Calculated properties

* a-InGaZnO (In:Ga:Zn = 2:3:1), O atom (neighbours Ga at 1.86 Å (which has 4 O), In at 2.08 Å (5 O), In at 2.09 Å (6 O)), defect-free, melt-quenched sample 5: r²SCAN ΔSCF (remark: not checked against measurements; a learned potential made the glass) core-level O 1s binding-energy shift (relative to its element's mean in the defect-free film) -0.19 eV
* amorphous In-Ga-Zn oxide (In:Ga:Zn = 3:2:1), O atom (neighbours Zn at 1.86 Å (which has 4 O), In at 2.07 Å (5 O), In at 2.09 Å (5 O); 1.98 Å from the defect) at an O vacancy (charge +2; the missing O was bonded to 2 In, 1 Ga and 1 Zn; nearest metals In at 2.5 Å, Zn at 2.5 Å, In at 2.6 Å, Ga at 3.1 Å and Ga at 3.1 Å): LAK ΔSCF on r²SCAN geometries (remark: not checked against measurements; a learned potential made the glass; without the cell's charged background, about 0.2 eV higher per unit of positive charge) core-level O 1s binding-energy shift (relative to its element's mean in the defect-free film) -0.27 eV
* HfO₂ (monoclinic, (010) orientation) between TiN(001) electrode layers, O atom (bonded to 3 Hf at 2.08 to 2.16 Å and 1 Ti at 2.23 Å; 2.9 Å from the defect's centre; 2.2 Å into the monoclinic HfO2(010) from the electrode's outer plane) at an O vacancy (2.2 Å into the monoclinic HfO2(010) from the electrode's outer plane) in a stack: PBEsol ΔSCF on r²SCAN geometries (remark: atoms' shifts narrowly missed their lab check; one small model of the interface; the stack has a lower, rebuilt form; the shift's zero is unsure by a few tenths of an eV) core-level O 1s binding-energy shift (relative to the mean line 3 to 5.5 Å from the metal in the monoclinic HfO2(010) without the defect) 0.29 eV, initial-state part of the O 1s shift (relative to the mean line 3 to 5.5 Å from the metal in the monoclinic HfO2(010) without the defect) 0.57 eV, final-state (screening) part of the O 1s shift (relative to the mean line 3 to 5.5 Å from the metal in the monoclinic HfO2(010) without the defect) -0.28 eV
* amorphous SiO2 on amorphous InGaZnO4, O atom (bonded to 1 H at 1.04 Å and 2 Ga at 1.84 to 1.98 Å; bonded to the added H; 4.6 Å into the amorphous InGaZnO4 from the interface) at a Ga vacancy with added 3 H (charge 0; 3.0 Å into the amorphous InGaZnO4 from the interface) in a stack: r²SCAN ΔSCF on HSE06 geometries (remark: atoms' shifts narrowly missed their lab check; one small model of the interface; includes a wider rearrangement of the stack; an unsure alignment; atoms move off their sites) core-level O 1s binding-energy shift (relative to the same atom without the defect) 0.11 eV
* amorphous SiO₂ with a monoclinic HfO₂(001) overlayer, O atom (bonded to 4 Hf at 2.12 to 2.31 Å; 2.5 Å from the defect's centre; 5.2 Å into the monoclinic HfO2 from the interface) at an O vacancy (charge 0; 5.9 Å into the monoclinic HfO2 from the interface) in a stack: r²SCAN ΔSCF on HSE06 geometries (remark: atoms' shifts narrowly missed their lab check; one small model of the interface) core-level O 1s binding-energy shift (relative to the mean line inside the monoclinic HfO2 without the defect) 0.40 eV
* a-InGaZnO (In:Ga:Zn = 1:3:6), O atom (neighbours Ga at 1.90 Å (which has 5 O), Zn at 1.95 Å (4 O), In at 2.13 Å (5 O), Zn at 2.48 Å (4 O); 2.6 Å from the defect) at an O vacancy holding two H (charge 0; as two H on metals; the missing O was bonded to 3 In and 1 Zn; nearest metals Zn at 2.3 Å, In at 2.3 Å, In at 2.4 Å, In at 2.5 Å and In at 3.0 Å): LAK ΔSCF on r²SCAN geometries (remark: not checked against measurements; a learned potential made the glass) core-level O 1s binding-energy shift (relative to its element's mean in the defect-free film) -0.36 eV
* (001)Si/SiO₂ structure at 1.5% equibiaxial compressive strain, O atom (bonded to 2 Si at 1.59 Å with an angle of 164°; 5.7 Å from the defect's centre; 5.9 Å into the amorphous SiO2 from the other interface) at interstitial H (charge +1; 4.8 Å into the amorphous SiO2 from the interface) in a stack: HSE06 ΔSCF (remark: atoms' shifts narrowly missed their lab check; one small model of the interface) core-level O 1s binding-energy shift (relative to the mean line inside the amorphous SiO2 without the defect) 0.49 eV
* TaN(001)/amorphous Al₂O₃/TaN(001), O atom (bonded to 2 Al at 1.70 to 1.74 Å with an angle of 126°; 4.0 Å into the amorphous Al2O3 from the electrode's outer plane) in a stack: LAK ΔSCF on r²SCAN geometries (remark: atoms' shifts narrowly missed their lab check; one small model of the interface; the stack has a lower, rebuilt form; the shift's zero is unsure by a few tenths of an eV) core-level O 1s binding-energy shift (relative to the mean line 3 to 5.5 Å from the metal in the amorphous Al2O3) -0.83 eV